DFT results

With DFT-PBEsol, we obtain for a (11-20) slab of hexagonal MgZnIn in P-6m2, No. 187 (9.3 Å film) a computed band gap of 0.0 eV.
With DFT-PBEsol, we obtain for substitutional Ge on the In site in cubic YCu4In in F-43m, No. 216 (1 in 8) a computed gap between filled and empty levels of 0.000 eV.